Computed values

Q: What does PW6B95-D3(BJ)//ωB97X-D3(BJ) give for the product-complex minimum on the gas-phase potential energy surface for MoOF4 + SiH(OSiH3)3 → MoH(O)F3 + SiF(OSiH3)3 (singlet; second reactant: a molecular model of a hydride; surface modeled: silica) (remark: not checked against measurements)?
A: The enthalpy at 298 K relative to the separated reactants is -84.7 kJ/mol.

Task: estimate the PW6B95-D3(BJ)//ωB97X-D3(BJ) result for the reactant complex of the gas-phase reaction HfI4 + Si(OH)3(Si(OH)3) → Hf(Si(OH)3)I3 + SiI(OH)3 (singlet; second reactant: a molecular model of an oxygen vacancy, which is an Si-Si bond; surface modeled: silica) (remark: not checked against measurements).
Answer: enthalpy at 298 K relative to the separated reactants -132.2 kJ/mol

Q: What does PW6B95-D3(BJ)//ωB97X-D3(BJ) give for the reactant complex of the gas-phase oxidative addition Ir(EtCp) + HCl → IrH(EtCp)Cl (triplet) (remark: not checked against measurements; strong spin-orbit coupling is left out)?
A: The enthalpy at 298 K relative to the separated reactants is -81.4 kJ/mol.

Q: What does PBE0-D3(BJ)//ωB97X-D3(BJ) give for the precursor complex for the gas-phase MoO2I2 + SiF2 → MoO2(SiF2I)I insertion (singlet) (remark: not checked against measurements)?
A: The enthalpy at 298 K relative to the separated reactants is -32.3 kJ/mol.